(101) surface of α-cristobalite SiO2 with 4.9 Q³ silanols per nm², reaction O-H* + SnEt4 → O-SnEt3* + C2H6 (first ligand exchange), periodic cell with a 1.63 nm² cross section by r²SCAN+rVV10 → saddle-point distance R(H···C) of the bond formed in the reaction 1.31 Å, saddle-point distance R(Sn···O) of the bond formed in the reaction 2.84 Å, saddle-point distance R(O···H) of the bond broken in the reaction 1.36 Å, saddle-point distance R(Sn···C) of the bond broken in the reaction 2.39 Å, lower bound on the imaginary frequency of the transition state 967 cm-1
hydroxylated monoclinic HfO2(-111), with 2.3 terminal OH and 2.3 bridging OH per nm², reaction O-H* + MgCp2 → O-Mg(C5H5)* + CpH (first ligand exchange), 1.31 nm² cell by r²SCAN+rVV10 (remark: other bonds change too) → saddle-point distance R(H···C) of the bond formed in the reaction 1.42 Å, saddle-point distance R(Mg···O) of the bond formed in the reaction 1.91 Å, saddle-point distance R(O···H) of the bond broken in the reaction 1.26 Å, Mg-C distance at the transition state (a bond that the reaction breaks, shortest of 5) 2.49 Å, Mg-C distance at the transition state (a bond that the reaction breaks, longest of 5) 3.33 Å, lower bound on the imaginary frequency of the transition state 983 cm-1